Calculated properties

Compound	System	Theory	Remark	Result
amorphous LaAlO3	Si on Al's site, mean over sites, Fermi level at the valence band's top, against Si and fcc Al	DFT (r2SCAN)	the same calculation in HSE06 failed its lab check; a learned potential made the glass	defect formation enthalpy in charge state +1 -1.96 eV; defect formation enthalpy in charge state 0 2.00 eV; defect formation enthalpy in charge state -1 5.55 eV
amorphous O60Ga40	F at an interstitial site	hybrid DFT (HSE06)	this method missed its lab check; a learned potential made the glass	1σ site-to-site variation in the vertical trap level above E_V, charge state change 0 to -1 0.29 eV
amorphous Ta2O5–ZrO2–Y2O3 (30.1 mol% Ta2O5, 60.1 mol% ZrO2, 9.8 mol% Y2O3)	-	r²SCAN+rVV10	a learned potential made the glass; this method failed its lab check; its conductivities tend to be low	Allen–Feldman κ at 600 K 0.968 W/m·K
amorphous La2O3–HfO2–ZrO2 (37.9 mol% La2O3, 37.2 mol% HfO2, 24.8 mol% ZrO2)	-	r²SCAN+rVV10	a learned potential made the glass	mass density ρ_m 6.840 g cm⁻³; Young's modulus 100.493 GPa; mean cation coordination number 6.514; mean bond length ⟨d⟩ 2.326 angstrom; formation energy per atom (E_form) -3.738 eV/atom
amorphous TiO2–La2O3–Nb2O5–TeO2 (34.8 mol% TiO2, 16.8 mol% La2O3, 12.3 mol% Nb2O5, 36.1 mol% TeO2)	-	r²SCAN+rVV10	a learned potential made the glass	mass density ρ_m 5.227 g cm⁻³; Young's modulus 70.175 GPa; mean cation coordination number 5.647; mean bond length ⟨d⟩ 2.158 angstrom; formation energy per atom (E_form) -2.741 eV/atom
amorphous Ge32Se43S25 (at.%)	-	r²SCAN+rVV10	a learned potential made the glass	dens. 3.61 g cm⁻³
amorphous HfO2–MgO (78 mol% HfO2, 22 mol% MgO)	-	r²SCAN+rVV10	a learned potential made the glass; this method failed its lab check; its conductivities tend to be low	κ_AF at 300 K 0.856 W/m·K; thermal diffusivity α at 300 K 0.328 mm²/s
amorphous La0.54Hf0.46O0.99N0.49	-	r²SCAN+rVV10	a learned potential made the glass; this method failed its lab check; its conductivities tend to be low	Allen–Feldman κ at 100 K 0.404 W/m·K; Allen–Feldman κ at 150 K 0.529 W/m·K; Allen–Feldman κ at 200 K 0.617 W/m·K; Allen–Feldman κ at 250 K 0.678 W/m·K; Allen–Feldman κ at 400 K 0.770 W/m·K; Allen–Feldman κ at 500 K 0.797 W/m·K
amorphous B68H27N5 (mass density 1.439 g cm⁻³)	-	r²SCAN+rVV10	a learned potential made the glass	Cahill-Pohl minimum thermal conductivity at 300 K 1.6 W/m·K; high-temperature k_min from the Cahill model 2.2 W/m·K; P-wave velocity V_P 7.89 km s⁻¹; shear-wave velocity V_S 4.92 km s⁻¹
amorphous H44Si56 (mass density 1.948 g cm⁻³)	-	r²SCAN+rVV10	a learned potential made the glass	P 4.0 GPa
amorphous SiO2–P2O5 (89.5 mol% SiO2, 10.5 mol% P2O5)	-	r²SCAN+rVV10	a learned potential made the glass; this method failed its lab check; its conductivities tend to be low	Allen–Feldman κ at 600 K 1.04 W/m·K
amorphous SiO2–Al2O3–B2O3 (75.8 mol% SiO2, 16.8 mol% Al2O3, 7.5 mol% B2O3)	-	r²SCAN+rVV10	a learned potential made the glass	Cahill-Pohl minimum thermal conductivity at 300 K 1.1 W/m·K; high-temperature k_min from the Cahill model 1.2 W/m·K; P-wave velocity V_P 5.89 km s⁻¹; shear-wave velocity V_S 3.46 km s⁻¹